Simulation summary

* (101) surface of α-cristobalite SiO2 with 4.9 Q³ silanols/nm², band of the torsion of OH bonded to B (mixed with the torsion of OH bonded to Si; the higher in wavenumber of 2 such; one mode per cell) at the reacting site before the step B-O-H* + Hf(NMe2)4 → B-O-Hf(NMe2)3* + HNMe2 (earlier: BCl3 binds at O-H and loses Cl as HCl, then H2O replaces the grafted group's Cl with OH, releasing HCl (twice)), computational cell 1.6 nm² in area: PBEsol (remark: such values missed their lab check in r2SCAN+rVV10) harmonic vibrational frequency 573 cm⁻¹
* clean Si(001)-(2×1) surface, band of the Ge-Si stretch of SiH3 bonded to Ge (one mode per cell) at the reacting site after the step SiH4(g) → SiH3* + H* (at neighbouring atoms of two dimers in one row (bare Ge and bare Ge)), computational cell 2.4 nm² in area: rev-vdW-DF2 (remark: the product may have lower forms) harmonic vibrational frequency 338 cm⁻¹